Formula	Symmetry	Theory	Remark	Highest optical phonon frequency at Γ [cm⁻¹]
MoFePtNi	P4mm	DFT (PBE)	without LO-TO splitting	244
In4GaP2As3	R3m	DFT (PBEsol)	without LO-TO splitting	315
LiCu₂Cd	P6₃/mmc	PET-MAD-S 1.6 (machine-learned potential)	without LO-TO splitting	416
GaVC₂	R3m	DFT (PBEsol)	without LO-TO splitting	802
TiMoN₂	P6̄m2	PET-OMAD-S (machine-learned potential)	without LO-TO splitting	650
Au₂CuSn₃	P3̄m1	DFT (PBEsol)	without LO-TO splitting	211
In2Ga2AlP5	Cm	PET-OMat-S (machine-learned potential)	without LO-TO splitting	408
NiCuAl₃	P3m1	EAM (force field)	without LO-TO splitting	308
CrMoCN	P-6m2	DFT (PBEsol)	without LO-TO splitting	723
TlSbPBr	R3m	PET-OMat-S (machine-learned potential)	without LO-TO splitting	289
Pd₂GeSi	Pmn2₁	SevenNet-l3i5 (machine-learned potential)	without LO-TO splitting	325
Ga₄AlP₅	R3m	PET-MAD-S 1.6+D3(BJ) (machine-learned potential)	without LO-TO splitting	464